Relaxed structures from a DFT study of an O vacancy near the interface of monoclinic ZrO2(001) on amorphous SiO2

They can include metastable forms and reference structures, such as a clean host or a free molecule. Learned potentials proposed many of the starting structures, and made any amorphous part.

A periodic cell (O355Si78Zr100), relaxed in HSE06:
533
Lattice="11.6852 11.6515 0 -11.4247 11.6515 0 0 0 26.6745" pbc="T T T"
O -0.933 1.851 0.144
O 0.539 4.106 0.121
O 1.087 6.761 0.144
O -3.543 8.917 0.137
O 7.982 8.869 0.111
O -8.041 11.437 0.12
O 3.478 11.405 0.097
O -0.814 13.497 0.15
O 0.681 15.773 0.093
O 3.021 20.37 0.129
O 2.908 8.647 0.173
O 1.314 18.467 0.235
O 6.368 15.833 0.355
O -5.172 15.881 0.364
O 0.618 9.357 0.53
O 2.941 13.942 0.543
O -1.687 17.014 0.545
O 0.724 21.042 0.545
O -1.824 5.358 0.572
O -3.898 11.932 0.648
O -8.605 13.969 0.557
Zr -5.784 11.494 0.677
Zr 5.761 11.499 0.665
O 7.646 11.909 0.669
O -6.092 7.096 0.823
Zr -1.46 9.07 0.999
Zr 3.674 18.484 1.016
Zr -1.347 20.731 1.014
Zr 3.771 6.898 1.088
Zr 0.816 2.26 1.287
Zr -3.714 4.521 1.282
Zr 0.943 13.902 1.274
Zr -3.563 16.17 1.291
Zr -2.217 12.439 1.439
Zr 9.338 12.45 1.436
Zr -6.621 14.889 1.445
Zr 4.918 14.872 1.427
Zr 0.168 5.652 1.616
Zr -9.114 10.193 1.589
Zr 2.429 10.175 1.586
Zr 0.275 17.29 1.617
Zr 6.803 8.033 1.669
Zr -4.686 8.057 1.699
O 3.765 5.006 1.85
O -10.202 11.979 1.827
O 1.346 11.969 1.816
O 8.52 14.359 1.848
O 3.808 16.582 1.803
O -5.639 9.824 1.912
O 5.89 9.774 1.877
O -3.025 14.353 1.855
O -0.684 19.07 2.043
O -0.809 7.426 2.053
O -1.349 10.785 2.439
O 10.207 10.798 2.434
O -5.914 13.133 2.399
O 5.636 13.121 2.388
O -3.761 6.22 2.495
O -3.649 17.886 2.466
O 0.935 3.82 2.597
O -8.244 8.455 2.612
O 3.315 8.453 2.634
O 1.048 15.472 2.582
O -0.63 1.765 2.787
O -2.853 8.729 2.75
O 8.715 8.735 2.75
O 3.906 11.047 2.816
O -7.657 11.058 2.831
O -0.494 13.409 2.785
O 1.872 17.977 2.833
O 1.712 6.322 2.876
O -5.039 15.68 2.879
O 6.498 15.692 2.873
O -1.022 16.815 3.246
O -1.139 5.168 3.266
O 1.261 9.823 3.303
O -3.224 12.209 3.315
O 8.334 12.22 3.316
O -7.858 14.546 3.256
O 3.694 14.528 3.263
O 1.393 21.481 3.305
O 5.91 7.643 3.477
O -5.619 7.657 3.53
Zr -1.97 7.031 3.749
Zr -11.197 11.665 3.704
Zr 0.356 11.659 3.703
Zr -4.203 13.956 3.743
Zr 7.348 13.969 3.737
Zr 2.79 16.31 3.742
Zr -1.845 18.698 3.743
Zr 2.655 4.673 3.758
Zr -6.667 9.441 3.789
Zr 4.878 9.442 3.792
Zr -2.807 10.388 4.126
Zr 8.748 10.392 4.116
Zr -7.418 12.733 4.054
Zr 4.139 12.723 4.052
Zr -0.602 3.403 4.195
Zr -5.179 5.748 4.204
Zr 1.786 8.009 4.176
Zr -0.473 15.047 4.191
Zr -5.056 17.387 4.195
Zr 1.924 19.666 4.162
O 4.376 5.419 4.547
O -4.829 10.112 4.502
O 6.721 10.106 4.486
O 2.092 12.442 4.45
O -9.463 12.455 4.453
O 4.503 17.079 4.52
O -2.614 3.063 4.552
O -0.228 7.613 4.619
O -2.482 14.705 4.556
O -0.096 19.261 4.606
O -0.93 10.656 5.081
O 10.623 10.656 5.076
O -5.527 12.993 5.07
O 6.029 12.991 5.062
O 1.439 15.328 5.14
O -3.156 17.641 5.133
O 1.31 3.685 5.154
O -3.28 5.99 5.154
O -7.889 8.332 5.197
O 3.67 8.335 5.204
O -0.293 1.48 5.388
O -2.506 8.45 5.419
O -7.115 10.811 5.393
O 4.438 10.813 5.391
O -0.163 13.132 5.385
O -4.745 15.461 5.438
O 6.809 15.458 5.435
O 2.235 17.775 5.448
O -2.375 20.1 5.415
O 2.112 6.128 5.468
O -7.803 13.74 5.935
O 3.752 13.729 5.934
O 1.506 20.708 5.95
O -0.974 4.434 6.001
O 1.374 9.057 5.959
O -3.203 11.413 5.956
O 8.35 11.406 5.953
O -0.845 16.092 5.987
O -5.549 6.659 6.089
O 6.008 6.679 6.068
Zr 1.612 1.753 6.337
Zr -5.209 11.05 6.341
Zr 6.348 11.049 6.336
Zr 1.743 13.4 6.333
Zr -3.002 4.089 6.397
Zr 3.973 6.409 6.435
Zr -0.609 8.684 6.399
Zr -2.87 15.74 6.395
Zr 4.098 18.06 6.423
Zr -0.475 20.336 6.391
Zr -1.443 12.076 6.744
Zr 10.11 12.074 6.741
Zr 5.488 14.427 6.746
Zr 0.781 5.107 6.833
Zr -3.792 7.408 6.827
Zr -8.418 9.738 6.782
Zr 3.136 9.738 6.787
Zr -6.067 14.429 6.753
Zr 0.912 16.759 6.821
Zr -3.661 19.061 6.819
O 6.792 9.204 7.147
O -9.382 11.544 7.084
O 2.171 11.543 7.086
O 4.429 4.584 7.205
O -4.764 9.202 7.15
O -2.363 13.917 7.187
O 9.188 13.912 7.184
O 4.546 16.228 7.188
O -0.133 6.914 7.291
O -0.002 18.565 7.282
O -0.6 10.375 7.68
O -5.181 12.723 7.693
O 6.374 12.719 7.688
O -0.468 22.025 7.674
O 1.655 3.394 7.762
O -2.924 5.714 7.812
O -7.528 8.034 7.805
O 4.027 8.036 7.812
O 1.784 15.046 7.752
O -2.795 17.368 7.801
O 0.118 1.293 8.002
O -6.712 10.6 7.979
O 4.844 10.599 7.977
O 0.249 12.944 8.001
O -4.328 15.303 8.043
O 7.225 15.301 8.04
O 2.485 5.958 8.092
O -2.108 8.254 8.089
O 2.613 17.611 8.079
O -1.977 19.905 8.084
O 2.018 9.381 8.547
O 2.148 21.032 8.54
O -2.545 11.738 8.554
O 9.011 11.737 8.552
O -7.123 14.105 8.577
O 4.434 14.106 8.574
O -0.321 4.747 8.669
O -4.843 7.093 8.728
O 6.707 7.09 8.719
O -0.193 16.397 8.658
Zr -10.45 11.21 8.928
Zr 1.103 11.21 8.931
Zr 3.352 4.246 9.031
Zr -5.833 8.883 8.992
Zr 5.722 8.883 8.991
Zr -3.443 13.546 8.953
Zr 8.113 13.546 8.951
Zr 3.482 15.898 9.02
Zr -1.237 6.571 9.131
Zr -1.106 18.222 9.123
Zr -6.688 12.262 9.322
Zr 4.867 12.262 9.318
Zr 0.158 2.925 9.422
Zr -2.104 9.928 9.391
Zr 9.451 9.926 9.387
Zr 0.287 14.578 9.417
Zr -4.396 5.255 9.474
Zr 2.511 7.625 9.495
Zr -4.268 16.908 9.473
Zr 2.642 19.277 9.487
O -8.694 11.903 9.712
O 2.861 11.904 9.709
O -4.094 9.604 9.783
O 7.462 9.6 9.781
O -1.838 2.444 9.935
O -1.707 14.094 9.936
O -6.277 16.58 9.923
O 5.276 16.582 9.914
O 0.538 7.163 9.973
O 0.668 18.816 9.964
O -0.226 10.228 10.238
O -0.096 21.879 10.233
O -4.797 12.51 10.293
O 6.758 12.51 10.29
O 2.153 14.862 10.348
O 2.023 3.21 10.357
O -2.54 5.421 10.447
O -7.115 7.809 10.429
O 4.442 7.809 10.433
O -2.41 17.071 10.438
O 0.478 0.993 10.609
O -6.358 10.305 10.566
O 5.197 10.305 10.564
O 0.609 12.645 10.609
O -4.02 14.968 10.579
O 7.535 14.968 10.577
O 2.867 5.636 10.685
O 2.996 17.288 10.674
O -1.772 7.961 10.799
O -1.641 19.612 10.793
O 2.121 8.918 11.15
O -7.075 13.288 11.108
O 4.48 13.288 11.104
O 2.252 20.572 11.142
O -2.52 11.046 11.184
O 9.035 11.046 11.18
O -0.222 3.909 11.303
O -0.092 15.564 11.296
Zr -2.271 3.659 11.644
O -4.805 6.189 11.585
Zr -9.087 12.865 11.584
Zr 2.469 12.865 11.581
Zr -2.141 15.31 11.641
O -4.672 17.842 11.585
Zr 4.75 5.97 11.682
Zr -4.433 10.542 11.663
Zr 7.122 10.542 11.659
Zr 4.879 17.621 11.675
Zr 0.111 8.318 11.768
Zr -5.252 13.874 11.831
Zr 6.303 13.874 11.827
Zr 0.243 19.97 11.76
Zr -7.685 9.544 11.934
Zr 3.872 9.543 11.935
Zr -0.724 11.63 11.887
Zr 10.83 11.63 11.884
Zr 1.566 4.629 12.08
Zr 1.697 16.281 12.07
O -3.957 8.838 12.436
O 7.6 8.84 12.436
O -8.508 11.232 12.379
O 3.046 11.231 12.376
Zr -3.082 7.1 12.465
O -6.389 15.526 12.548
O 5.165 15.526 12.543
Zr -2.95 18.754 12.462
O 1.472 6.934 12.615
O 1.603 18.586 12.605
O -0.476 9.916 12.74
O -0.344 21.567 12.734
O 2.568 2.914 12.908
O -4.181 12.343 12.93
O 7.373 12.343 12.927
O -1.735 13.3 12.884
O 9.819 13.299 12.882
O 2.697 14.566 12.901
O -7.544 7.786 13.045
O 4.013 7.784 13.047
O -6.06 10.611 13.136
O 5.495 10.612 13.133
O -3.753 14.745 13.088
O 7.801 14.744 13.086
O -1.994 16.632 13.144
O -2.126 4.977 13.151
O -10.744 12.271 13.221
O 0.809 12.27 13.225
O -0.856 18.769 13.246
O 3.307 5.454 13.318
O -0.99 7.115 13.253
O 3.437 17.106 13.31
Si 2.73 6.944 13.627
O 4.921 13.257 13.646
Si -7.395 14.767 13.594
Si 4.158 14.768 13.588
Si 2.858 18.595 13.62
O 0.471 4.829 13.686
O -6.631 13.257 13.652
Si -3.138 13.372 13.701
Si 8.416 13.371 13.699
O 0.604 16.481 13.677
Si -0.886 5.622 13.992
Si -0.751 17.275 13.983
O 1.588 9.879 14.312
Si -6.376 11.71 14.279
Si 5.178 11.712 14.275
O 1.717 21.528 14.308
O -3.405 7.007 14.45
O -3.265 18.659 14.448
Si -10.739 11.337 14.528
Si 0.816 11.339 14.533
O 2.307 7.462 15.104
O -0.684 11.063 15.131
O 10.868 11.063 15.119
O -7.629 11.162 15.097
O 3.927 11.161 15.093
O -7.475 15.219 15.098
O 4.075 15.217 15.093
O 2.43 19.11 15.098
O -3.229 13.347 15.326
O 8.327 13.349 15.323
O -5.287 11.905 15.443
O 6.266 11.91 15.438
O -1.049 5.403 15.592
Si 1.636 8.858 15.586
O -0.912 17.057 15.582
Si 1.762 20.507 15.582
O -2.475 9.146 15.678
O 9.074 9.15 15.68
O -9.929 11.999 15.786
O 1.63 12.004 15.787
Si -3.23 7.709 15.878
Si -3.093 19.358 15.877
O 0.105 8.721 16.064
Si -1.091 9.83 16.113
O 0.23 20.373 16.058
Si -0.964 21.486 16.106
Si -8.636 11.186 16.34
Si 2.923 11.191 16.339
Si -4.531 13.038 16.293
Si 7.023 13.043 16.288
O -4.677 7.92 16.541
O 6.882 7.901 16.541
O -5.429 14.384 16.526
O 6.126 14.391 16.517
Si -6.821 15.237 16.56
Si 4.733 15.242 16.553
O -9.04 9.645 16.698
O 2.518 9.651 16.702
O 4.757 5.151 16.91
O 4.883 16.809 16.897
Si -1.194 5.859 17.134
O -2.425 6.897 17.055
Si -1.051 17.51 17.125
O -2.279 18.553 17.052
O -7.931 14.585 17.524
O 3.628 14.592 17.524
O 0.171 6.576 17.621
O -1.208 10.398 17.603
O 10.352 10.414 17.593
O -8.012 11.937 17.611
O 3.553 11.944 17.606
O 0.32 18.219 17.611
O -6.907 7.733 17.727
O 4.642 7.734 17.708
O -4.2 12.403 17.741
O 7.35 12.408 17.736
Si -5.408 8.363 17.893
Si 6.141 8.364 17.88
Si 4.217 6.195 18.03
O -5.192 9.954 18.002
O 6.363 9.955 17.972
Si 4.359 17.842 18.036
O -1.428 4.693 18.277
O 2.635 6.091 18.252
O -1.287 16.338 18.261
O 2.779 17.737 18.274
Si -8.353 13.311 18.404
Si 3.21 13.316 18.403
O 1.502 1.665 18.749
O 1.641 13.316 18.75
Si -4.471 11.172 18.789
Si 7.079 11.168 18.772
Si 1.188 6.436 18.861
Si 1.324 18.084 18.862
Si -1.414 10.703 19.161
Si 10.136 10.707 19.151
O -4.858 7.739 19.298
O 6.678 7.755 19.296
O 4.983 5.734 19.372
O -3.018 10.806 19.428
O 8.531 10.801 19.413
O 5.143 17.362 19.361
O -0.626 12.063 19.517
O 10.918 12.068 19.521
O 1.259 7.805 19.696
O -7.431 13.373 19.71
O 4.135 13.376 19.708
Si -0.621 16.052 19.743
O 1.384 19.455 19.695
Si -0.753 4.407 19.757
O 0.626 5.26 19.819
O 0.754 16.91 19.818
Si 0.385 1.473 19.91
O 6.011 11.505 19.936
Si 0.524 13.121 19.909
O -0.733 9.526 20.048
O -5.534 11.525 19.953
O -0.253 14.519 20.049
O -0.609 21.177 20.032
O -0.388 2.872 20.055
Si -5.373 6.474 20.159
Si 6.164 6.491 20.158
O -4.136 5.485 20.406
O -4.024 17.147 20.386
O -9.733 10.201 20.518
O 1.831 10.202 20.52
Si 0.714 9.017 20.586
Si 0.834 20.669 20.578
Si -6.59 12.46 20.733
Si 4.974 12.454 20.724
O -1.722 4.844 20.981
O -1.606 16.486 20.954
O -10.241 12.637 21.256
O 1.321 12.637 21.257
Si -3.182 5.018 21.621
O -6.043 6.867 21.59
O 5.51 6.884 21.597
Si -9.339 11.323 21.635
Si 2.226 11.324 21.636
O -7.736 11.645 21.581
O 3.828 11.649 21.579
O -5.632 13.433 21.581
O 5.953 13.416 21.561
Si -3.062 16.679 21.593
O 0.575 8.578 22.144
O -6.192 15.922 22.107
O 5.397 15.903 22.098
O 0.679 20.235 22.136
O -3.673 15.276 22.195
O 7.906 15.253 22.208
Si -5.18 14.703 22.445
Si 6.397 14.678 22.44
Si 5.093 5.774 22.699
Si 5.219 17.404 22.686
O -3.048 17.868 22.721
O -3.196 6.192 22.763
O -9.798 10.695 23.08
O 1.774 10.696 23.083
O 3.728 17.521 23.236
O 3.628 5.931 23.305
Si 0.809 9.426 23.502
Si 0.906 21.087 23.492
O -5.313 17.553 23.947
O -5.485 5.905 23.961
O 6.205 14.133 23.962
O -5.349 14.172 23.974
Si -3.913 18.321 24.03
O -0.514 21.595 24.048
Si -4.07 6.644 24.07
O -0.614 9.921 24.064
O -4.316 8.218 24.329
O 7.243 8.242 24.282
O -1.192 12.355 24.441
O -0.103 3.011 24.521
O 10.38 12.38 24.451
O -0.092 14.66 24.522
O 1.875 16.33 24.458
O 1.78 4.83 24.582
O -3.135 10.463 24.569
O 8.405 10.492 24.575
O 1.413 8.505 24.685
O -7.853 13.131 24.698
O 3.686 13.101 24.678
Si 3.38 16.841 24.672
O 1.485 20.157 24.681
Si 3.312 5.264 24.756
O -0.753 5.502 24.858
Si -1.618 10.852 24.896
Si 9.925 10.88 24.897
O -0.579 17.199 24.851
Si -6.576 14.125 25.004
Si 4.966 14.094 24.979
O 4.318 15.563 25.037
O -7.23 15.591 25.078
Si 0.381 4.411 25.193
Si 0.486 16.035 25.159
Si -0.315 1.637 25.307
Si 7.386 9.479 25.342
Si -0.224 13.278 25.304
O -3.149 17.749 25.339
O -3.313 6.054 25.379
Si -4.16 9.476 25.359
O 1.279 12.734 25.748
O -5.488 10.287 25.768
O 6.056 10.285 25.758
O -10.253 12.716 25.769
Si -1.622 17.921 25.849
O 3.592 17.874 25.84
Si -1.773 6.245 25.865
O 3.661 6.28 25.924
O -1.368 7.771 26.085
Si 2.911 12.745 26.063
Si -8.623 12.768 26.082
O -1.188 19.435 26.095
Si 1.415 8.247 26.283
Si 1.519 19.954 26.282
O 5.401 13.494 26.439
O -1.481 10.842 26.515
O 10.048 10.849 26.516
O -6.135 13.53 26.461
